DFT (PBEsol) run on one Al adatom on Al(111) with substitutional Pd at x = 0.25 in the first atomic layer (remark: the same calculation in r2SCAN+rVV10 missed its lab check on metal adatoms; the added element's arrangement is assumed) finished: adsorption energy from the free atom (negative if bound) = -3.569 eV
RPBE run on isolated B adatom on the clean, W-terminated WC(0001) surface (remark: not checked against measurements) finished: adsorption energy from the free atom (negative if bound) = -4.869 eV
r²SCAN+rVV10 run on a single W adatom on Mo(110) under 1.5% of biaxial tension (remark: this method missed its lab check on metal adatoms) finished: adsorption energy from the free atom (negative if bound) = -6.542 eV
r²SCAN+rVV10 run on a single C adatom on Ir(110) (remark: not checked against measurements; the program warned about an electronic state; the slab's magnetism may be an artefact) finished: adsorption energy from the free atom (negative if bound) = -7.379 eV
DFT (PBEsol) run on isolated Ni adatom on strained Ru(0001) (in-plane ε_xx = ε_yy = −3%) (remark: the same calculation in r2SCAN+rVV10 missed its lab check on metal adatoms) finished: adsorption energy from the free atom (negative if bound) = -4.630 eV
r²SCAN+rVV10 run on Co monomer on Ta(110) with a quarter of the first-layer atoms replaced by W (remark: this method missed its lab check on metal adatoms; functionals disagree on its spin; the added element's arrangement is assumed) finished: adsorption energy from the free atom (negative if bound) = -4.740 eV
rev-vdW-DF2 run on single N adatom on bare CoSi2(111), ending in a Si-Co-Si trilayer (remark: not checked against measurements) finished: adsorption energy from the free atom (negative if bound) = -4.926 eV
DFT (PBEsol) run on single chlorine adatom supported on monolayer ZrS₂ in the 1T phase (remark: not checked against measurements) finished: adsorption energy from the free atom (negative if bound) = -1.334 eV